{"formula": "the product complex of the gas-phase ligand exchange MoF5 + SiH2Cl2 → MoHF4 + SiHCl2F", "case": "doublet", "xc": "ωB97X-D3(BJ)", "r_Mo–F (bond cleaved in the reaction) [Å]": 2.60, "Mo-F Mayer bond order (bond broken by the reaction)": 0.09, "r_Si–H (bond cleaved in the reaction) [Å]": 5.35, "Si-H Mayer bond order (bond broken by the reaction)": 0.00, "Mo-H bond distance (bond that forms during the reaction) [Å]": 1.65, "Mo-H MBO (bond formed on reaction)": 0.97}
{"formula": "the transition state of the gas-phase ligand exchange MoO2F2 + SiH2I2 → MoO2FI + SiH2FI", "case": "singlet path", "xc": "ωB97X-D3(BJ)", "breaking molybdenum–fluorine bond distance [Å]": 2.22, "breaking-bond Mo-F MBO": 0.24, "breaking silicon–iodine bond distance [Å]": 2.70, "breaking-bond Si-I MBO": 0.61, "Mo-I distance (forming bond) [Å]": 2.70, "forming-bond Mo-I Mayer BO": 0.82}